When H on N's site in Si2CN4 (space group Aea2) (on the 8b site with 1 C neighbours at a mean 1.21 Å, with the pure elements as reservoirs) is calculated with hybrid DFT (HSE06) (remark: not checked against measurements), the defect formation energy at the valence band maximum (q = +2) is -0.08 eV and the defect formation energy at the valence band maximum (q = -3) is 17.10 eV.
When As on O's site in alpha-Al2O3 (space group R-3c) (net spin 0 μB at charge +5 and 1 μB at charge +4) is calculated with DD-r²SCAN (remark: it has rearranged away from the named sites; an unsure charge correction; such values missed their lab check), the Franck–Condon relaxation energy in charge state +5 after a vertical transition from charge state +4 is 1.31 eV, the Huang–Rhys factor in charge state +5, starting from the geometry of charge state +4 is 20, the ħΩ (charge +5, +5/+4 configuration coordinate) is 56 meV, the Franck–Condon relaxation energy in charge state +4 after a vertical transition from charge state +5 is 1.34 eV, the Huang–Rhys factor in charge state +4, starting from the geometry of charge state +5 is 20 and the ħΩ (charge +4, +5/+4 configuration coordinate) is 58 meV.
We ran DD-PBE0 on HSE06 geometries on copper on the boron site in c-boron nitride (charge -1, spin 1/2, about Cs symmetry, nucleus: N with 3 B at 1.49 to 1.51 Å and 1 Cu at 1.81 Å, 1.81 Å from the atom with the most spin) and found that its ¹⁴N Fermi contact hyperfine constant is 7.63 MHz, its dipolar hyperfine coupling T of ¹⁴N (A∥ = A_iso + 2T) is 5.83 MHz, its ¹⁴N quadrupole coupling constant e²qQ/h is -1.65 MHz and its Voronoi spin population of the atom is 0.090 electrons.
We ran DFT (r2SCAN) on an O atom (bonded to 1 Ga and 2 Zn; to 1 Ga and 3 Zn without the defect; 2.70 Å from the defect) at an O vacancy holding two H (charge 0; as two H on metals; the missing O was bonded to 2 Ga and 1 Zn; nearest metals Ga at 1.8 Å, Zn at 2.0 Å, Ga at 2.8 Å, Zn at 3.2 Å and Zn at 3.3 Å) in amorphous oxide of Ga and Zn in the atomic ratio 1:5 (remark: not checked against measurements; a learned potential made the glass; includes a lasting rearrangement of the glass; with the core hole its sign may differ) and found that its initial-state O 1s core-level shift (CLS) from the mean O binding energy in the defect-free film is 0.12 eV and its defect-induced initial-state shift in the O 1s binding energy of the same atom is -0.28 eV.
We ran HSE06 on r²SCAN geometries on an O atom (bonded to 1 In and 2 Zn; 3.88 Å from the defect) at interstitial H (charge -1; as a hydroxyl; nearest metals Zn at 2.6 Å, Zn at 2.6 Å, In at 2.6 Å, In at 2.6 Å and Ga at 2.7 Å) in amorphous multicomponent oxide with In, Ga and Zn cations in a mole ratio of 5:1:3 (remark: such values missed their lab check; a learned potential made the glass; metals trap two of the electrons, and in HSE06 such forms are almost never as stable as charge +1; includes a lasting rearrangement of the glass) and found that its ¹⁷O quadrupolar coupling constant C_Q is 4.65 MHz.
We ran PBEsol on r²SCAN geometries on lanthanum interstitial in amorphous GeO2 (Fermi level at mid-gap) (remark: not checked against measurements; a learned potential made the glass) and found that its q of the most stable charge state is 1 e.
When MgZnO2(Pmc21):In_Zn 12.5%, 2.6×10²¹ cm⁻³ (ordered alloy, periodic array of neutral dopants, at the undoped r2SCAN lattice, no spin-orbit coupling) is calculated with DFT (r2SCAN) (remark: the same calculation in HSE06 missed its lab check; the Fermi level is uncertain), the Fermi level position above the VBM is 3.768 eV and the optical band gap widening is 1.137 eV.
We ran RPBE//rev-vdW-DF2 on Rh(Me-amd)(CO)2 adsorbed on Rh(111) precovered with 15.9 Zn per nm² (1.57 nm² cell, Me-amd: N,N'-dimethylacetamidinate) (remark: the same calculation in rev-vdW-DF2 missed its lab check on clean surfaces) and found that its adsorption energy E_ads (negative = bound) is 0.53 eV.
When a Zn atom (neighbours O at 1.90, 1.94 and 2.07 Å; H at 1.74 Å; nearest metal Ga at 3.18 Å; 1.74 Å from the defect) at an O vacancy holding one H (charge +1; as H on metal; the missing O was bonded to 1 In, 1 Ga and 1 Zn; nearest metals Zn at 1.8 Å, In at 2.0 Å, Ga at 2.5 Å, Ga at 3.3 Å and In at 3.7 Å) in amorphous InGaZnO4 (cooled at 3 K/ps) is calculated with HSE06 ΔSCF on r²SCAN geometries (remark: not checked against measurements; a learned potential made the glass; without the cell's charged background, about 0.2 eV higher per unit of positive charge), the ΔBE(Zn 2p) relative to the Zn mean in the defect-free film is 0.55 eV.
We ran PBEsol on HSE06 geometries on Ge on Zr's site next to Hf on Zr's site in monoclinic ZrO2 (space group P21/c) (charge -1, spin 1/2, about C1 symmetry, nucleus: Zr with 7 O at 2.04 to 2.28 Å, 3.65 Å from the atom with the most spin) (remark: this charge is never the stable one; the isotropic part is numerically unsure by about 3 MHz; the isotropic part lacks core polarization) and found that its ⁹¹Zr Fermi contact term A_iso is -6.33 MHz.
When the recoil ejection of HfBr from the surface of amorphous HfO2 surface with 6.7 nm⁻² OH, modified by OH→Br replacement at 1.7 nm⁻² (kick along the outward normal to the group HfBr as a whole, which has 5 Hf-O bonds to the surface and whose Hf lies 2.58 Å below the highest atom, 1.19 nm² cell at 0 K, one trajectory after a recoil of 16.45 eV, the departing fragment being the kicked atoms with any ligands that hung on them, less any that have broken away) is calculated with r²SCAN molecular dynamics (remark: may be off, as the trajectory didn't conserve energy well; a learned potential made the glass), the Δz of the departing fragment at 172.28 fs is 3.51 Å, the Δz of the departing fragment at 223.28 fs is 4.01 Å, the Δz of the departing fragment at 271.28 fs is 4.50 Å and the Δz of the departing fragment at 323.1 fs is 5.00 Å.
We ran r²SCAN on HSE06 geometries on technetium on the titanium site in rutile titania (charge -2, spin 3/2, about Cs symmetry, nucleus: O with 2 Ti at 1.86 to 1.94 Å and 1 Tc at 2.05 Å, 2.05 Å from the atom with the most spin, mean of 2 alike) (remark: this charge is never the stable one) and found that its ¹⁷O NQCC is -2.63 MHz and its Voronoi spin population of the atom is 0.041 electrons.
When a Zn atom (bonded to 4 O at 1.96 to 2.04 Å) in amorphous In-Zn oxide (In:Zn = 1:1) (defect-free, quenched sample 6) is calculated with LAK on r²SCAN geometries (remark: such values missed their lab check; a learned potential made the glass), the zinc-67 quadrupolar coupling C_Q is 16.1 MHz.
When zirconium mononitride (space group Fm-3m, #225) (under a constant hydrostatic pressure of 4 GPa, in tension along [100], other stresses relaxed, stress and strain counted from the hydrostatic state) is calculated with DFT (r2SCAN), the tensile stress (true) at 1% extension is 5.06 GPa, the tensile stress (true) at 2.5% extension is 11.7 GPa, the tensile stress (true) at 5% extension is 20.7 GPa and the tensile stress (true) at 7.5% extension is 27.1 GPa.
When a pair made of substitutional gold and an interstitial iron atom in silicon-I (charge -1, spin 2, about Cs symmetry, nucleus: Fe with 9 Si at 2.41 to 2.88 Å and 1 Au at 2.53 Å, part of the defect and with the most spin) is calculated with r²SCAN on HSE06 geometries (remark: transition-metal guests' couplings missed their lab check; the ground state is unsure; the orbital term is left out, and may be large), the A_iso(⁵⁷Fe) is 1.16 MHz and the iron-57 axial hyperfine constant (A∥ − A_iso)/2 is 1.04 MHz.
When aqueous [WO2F3(OH)]³⁻ (distorted octahedral, doublet) is calculated with B3LYP-D4/C-PCM with no outer waters, the minimum tungsten-to-fluorine bond distance is 2.073 Å, the d_max(W–F) is 2.128 Å, the minimum W–oxo bond distance is 1.800 Å, the longest W–oxo bond length is 1.831 Å and the W–O distance to the hydroxido ligand is 2.044 Å.